Q: What does HSE06 hybrid DFT give for a neutral K-on-Rb antisite (site 2 of 2) in Rb4KF5 (space group Immm) (30-atom cell)?
A: The mean radial displacement of the defect's first coordination shell (positive outward) is -0.074 angstrom and the maximum host-atom displacement is 0.079 angstrom.